DFT results

Within r²SCAN, an O atom (neighbours Zn at 1.85 Å (which has 3 O), In at 2.03 Å (4 O), In at 2.22 Å (6 O); 3.19 Å from the defect) at an O vacancy (charge +2; the missing O was bonded to 2 In and 1 Zn; nearest metals Zn at 2.0 Å, In at 2.0 Å, In at 2.6 Å, Ga at 3.1 Å and Ga at 3.2 Å) in amorphous InGaZnO4 generated with a cooling rate of 270 K/ps (remark: such values missed their lab check; a learned potential made the glass) is found to have an oxygen-17 quadrupolar coupling C_Q of 5.88 MHz and a η_Q of 0.47.
Within transition-state theory on ωB97M-V//r²SCAN+rVV10, SiHCl3 adsorbed on dried amorphous SiO2, with strained, exposed Si and 1.4 free OH per nm² (1.45 nm² cell) (remark: not checked against measurements; one patch of a glass that a learned potential made; the slab has a lower form) is found to have a k_B T² d ln k_des/dT for molecular desorption at 250 °C of 0.52 eV, a 150 °C rate constant for desorption as the intact molecule, as log10(k/s⁻¹) of 9.8, a 250 °C rate constant for desorption as the intact molecule, as log10(k/s⁻¹) of 11.0, a 350 °C rate constant for desorption as the intact molecule, as log10(k/s⁻¹) of 11.8 and a 450 °C rate constant for desorption as the intact molecule, as log10(k/s⁻¹) of 12.3.